DFT results

Ga2AlAs3 [Imm2], -1% biaxial strain in the (001) plane / revPBE / calculated lowest direct band-gap energy E<sub>dir</sub>: 1.119 eV
TiN [Fm-3m, No. 225], lattice parameters set to InN values / PET-OMAD-S (machine-learned potential) / B<sub>0</sub>: 58 GPa [experiment: unstrained TiN (rock salt (B1), Fm-3m): bulk modulus 288 GPa]
Ba<sub>2</sub>VFeO<sub>5</sub> [Cc, No. 9] / PBE+U / atomic volume: 15.2 A^3/atom
La<sub>2</sub>TiInO<sub>6</sub> [P4/mmm, No. 123] / MACE-MPA-0 (machine-learned potential) / atomic volume: 13.4 A^3/atom
In<sub>3</sub>Ga<sub>2</sub>AlSb<sub>6</sub> [Cm, No. 8] / PBE / atomic volume: 33.2 A^3/atom
ScCo<sub>3</sub>B<sub>2</sub> [P6/mmm, No. 191], (11-20) in-plane biaxial strain of -0.75% / PBE / strain perpendicular to the (11-20) plane: 0.525 %
NiGeAs [F-43m] / r2SCAN / density of states within about 0.2 eV of the Fermi energy: 0.541 states/eV per atom / average v<sub>F</sub>: 6.520 10⁵ m/s
Al5InGa2Sb2As6 [Pm], +2% uniaxial strain along [010], other dimensions held / PBE / calculated lowest direct band-gap energy E<sub>dir</sub>: 0.607 eV
paraelectric LiNbO<sub>3</sub>, (0001) in-plane biaxial strain of -1.5% / PBEsol / strain perpendicular to the (0001) plane: 1.171 %
Ta<sub>3</sub>NbC<sub>4</sub> [Cmmm, No. 65] / PET-MAD-S 1.6 (machine-learned potential) / G<sub>Hill</sub>: 136.1 GPa / Young's modulus (Voigt–Reuss–Hill average): 345.2 GPa / Poisson's ratio (Hill): 0.268 / longitudinal sound velocity v<sub>l</sub> (polycrystalline): 5.806 km/s / polycrystalline shear wave velocity: 3.268 km/s / θ<sub>D</sub>^el: 484.7 K
HfZr<sub>3</sub>Se<sub>8</sub> [P-4m2, No. 115] / r2SCAN+D3(BJ) / atomic volume: 23.7 A^3/atom
SiPb [P6<sub>3</sub>/mmc, No. 194] / PBE / atomic volume: 25.6 A^3/atom